Computed values

compound, symmetry, case, theory, remark, result
In2Si2S5O, Cm, -, DD-r²SCANH, -, calculated smallest direct gap 2.525 eV
TiMo₂S₆, "P3̄1m, #162", -, LDA, -, density of states within about 0.2 eV of the Fermi level 0.512 states/eV per atom
Hf₂MoPt, "P4/mmm, #123", -, PBEsol, -, density of states within about 0.2 eV of the Fermi level 0.687 states/eV per atom; mean Fermi velocity 4.122 10⁵ m/s; shear modulus (Hill average) 71.41 GPa; Young's modulus (Hill average) 190.2 GPa; elastic constant C11 285.9 GPa; elastic constant C12 157.3 GPa
Ti₂GaN, "R3̄m, #166", -, MACE-MPA-0 (machine-learned potential), without LO-TO splitting, top optical phonon 509 cm⁻¹
D024 TiPt₃, -, -, vdW-DF2, -, density of states within about 0.4 eV of the Fermi level 0.618 states/eV per atom
Mn5CoZn4, P4/mmm, -, r²SCAN, -, net moment 2.00 μB per atom
Pd3B2, Imma, -, PBEsol, -, density of states within about 0.2 eV of the Fermi level 0.287 states/eV per atom
TaTi₃C₄, "Pm3̄m, #221", lattice parameters set to Hf₃TaC₄ values, r²SCAN, -, density of states within about 0.2 eV of the Fermi level 0.226 states/eV per atom; shear modulus (Hill average) 135.0 GPa; Young's modulus (Hill average) 312.0 GPa; elastic constant C11 276.2 GPa; elastic constant C12 88.20 GPa; elastic constant C44 172.1 GPa